{"formula": "aminated monoclinic HfO2(001) slab with 3.8 NH2 and 3.8 OH per nm², both in bridge sites", "case": "C atom (in C4F5; bonded to 2 C, and to O of the surface) of reacted hexafluorobutadiene (split into C4F5 (on O) and F (on Hf)), coverage 0.95 per nm²", "xc": "HSE06 ΔSCF on r²SCAN+rVV10 geometries", "remark": "its lab check passed, but had no case like this; the surface is metastable, as it has a lower form; other products may be lower", "C 1s binding energy (referenced to the vacuum level of the adsorbate-free surface, calibrated to one measured line) [eV]": 291.24}
{"formula": "α-cristobalite SiO2(101) with 4.9 single silanols per nm²", "case": "C atom (in C13H17O4Zr; bonded to 3 C and Zr) of the adsorbed product of the step O-Zr(MeCp)2(OMe)* + O3 → O-Zr(MeCp)(OMe)(MeCpO3)* (earlier: Zr(MeCp)2Me(OMe) binds at O-H and loses Me as CH4), coverage 0.61 per nm²", "xc": "HSE06 ΔSCF on r²SCAN+rVV10 geometries", "remark": "its lab check passed, but had no case like this; the product may have lower forms", "C 1s binding energy (referenced to the vacuum level of the adsorbate-free surface, calibrated to one measured line) [eV]": 290.99}